Simulation summary

PBEsol predicts that a (100) slab of tetragonal CeCoFeGe2 [I-4m2] (thickness t = 4.0 Å) (remark: doubtful) has an average nearest-neighbor distance of 2.268 angstrom, a film thickness (nucleus to nucleus) of 3.050 angstrom and a minimum interatomic distance of 2.196 angstrom.
PBEsol predicts that a (100) slab of tetragonal AgInSe2 [P4/nmm] (thickness t = 7.9 Å) has an average nearest-neighbor distance of 2.561 angstrom, a film thickness (nucleus to nucleus) of 9.084 angstrom and a minimum interatomic distance of 2.501 angstrom.
r2SCAN+D3(BJ) gives a 2D sheet of monoclinic AsPTe3 [C2/m] (2-layer slab) an average nearest-neighbor distance of 2.644 angstrom, a separation of the outermost nuclei along the surface normal of 13.40 angstrom and an average interlayer distance d of 7.260 angstrom.
PBEsol gives a (110) slab of tetragonal InN2Sc [P4/mmm] (thickness t = 6.8 Å) an average nearest-neighbor distance of 2.227 angstrom, a film thickness (nucleus to nucleus) of 4.622 angstrom and a minimum interatomic distance of 2.171 angstrom.